DFT results

rhodium aluminide (Pm-3m), P bound to the Rh vacancy by PBEsol on rescaled r2SCAN geometries (remark: not checked against measurements; the small cell strains the interstitial, raising its energy) → log10 of the vacancy-to-host-atom ratio at which half of the phosphorus is trapped at 100 °C -55.3, log10 of the vacancy-to-host-atom ratio at which half of the phosphorus is trapped at 400 °C -30.7, log10 of the vacancy-to-host-atom ratio at which half of the phosphorus is trapped at 800 °C -19.4
cobalt aluminide (Pm-3m), P bound to the Al vacancy by r2SCAN+rVV10 on rescaled r2SCAN geometries (remark: not checked against measurements; run without spin, though r2SCAN would give the crystal moments; the small cell strains the interstitial, raising its energy) → log10 of the vacancy-to-host-atom ratio at which half of the phosphorus is trapped at 100 °C -116.8, log10 of the vacancy-to-host-atom ratio at which half of the phosphorus is trapped at 400 °C -64.6, log10 of the vacancy-to-host-atom ratio at which half of the phosphorus is trapped at 800 °C -40.4
hafnium nitride (Fm-3m), P bound to the N vacancy by r2SCAN+rVV10 on rescaled r2SCAN geometries (remark: not checked against measurements; the small cell strains the interstitial, raising its energy) → log10 of the vacancy-to-host-atom ratio at which half of the phosphorus is trapped at 100 °C -79.5, log10 of the vacancy-to-host-atom ratio at which half of the phosphorus is trapped at 400 °C -43.8, log10 of the vacancy-to-host-atom ratio at which half of the phosphorus is trapped at 800 °C -27.3
niobium trialuminide (I4/mmm), P bound to the Nb vacancy by RPBE on rescaled r2SCAN geometries (remark: not checked against measurements) → log10 of the vacancy-to-host-atom ratio at which half of the phosphorus is trapped at 100 °C -48.8, log10 of the vacancy-to-host-atom ratio at which half of the phosphorus is trapped at 400 °C -27.2, log10 of the vacancy-to-host-atom ratio at which half of the phosphorus is trapped at 800 °C -17.2
molybdenum mononitride (Pnma), P bound to the N vacancy by PBEsol on rescaled r2SCAN geometries (remark: not checked against measurements; the small cell strains the interstitial, raising its energy) → log10 of the vacancy-to-host-atom ratio at which half of the phosphorus is trapped at 100 °C -58.4, log10 of the vacancy-to-host-atom ratio at which half of the phosphorus is trapped at 400 °C -32.3, log10 of the vacancy-to-host-atom ratio at which half of the phosphorus is trapped at 800 °C -20.3
zirconium disilicide (Cmcm), P bound to the Si vacancy, the lowest of the inequivalent Si sites by RPBE on rescaled r2SCAN geometries (remark: not checked against measurements) → log10 of the vacancy-to-host-atom ratio at which half of the phosphorus is trapped at 100 °C -51.1, log10 of the vacancy-to-host-atom ratio at which half of the phosphorus is trapped at 400 °C -28.3, log10 of the vacancy-to-host-atom ratio at which half of the phosphorus is trapped at 800 °C -17.7